Calculated properties

Q: What does PBEsol give for Ir2GeSi2 (space group I4/mmm, no. 139) ((001) biaxial strain, ε = +2.25%)?
A: The density of states within about 0.2 eV of the Fermi level is 0.459 states/eV per atom, the energy relative to the unstrained cell is 15.09 meV/atom and the mean in-plane stress, positive in tension is 6.463 GPa.

Q: What does PBEsol give for Cr3MnSi4 (space group R3, no. 146)?
A: The density of states within about 0.2 eV of the Fermi level is 1.004 states/eV per atom and the spin polarisation near the Fermi level is 9.47 %.

Task: estimate the PBEsol result for a sheet of NiO (-0.75% biaxial strain in its plane).
Answer: density of states within about 0.2 eV of the Fermi level 0.710 states/eV per atom, spin polarisation near the Fermi level -34.37 %, largest spin moment on one atom 0.830 μB, energy relative to the unstrained cell 3.225 meV/atom and mean in-plane stress, positive in tension -1.804 N/m

Task: estimate the rev-vdW-DF2 result for CuSn3O4 (space group P4mm) (at 3 GPa).
Answer: density of states within about 0.2 eV of the Fermi level 0.214 states/eV per atom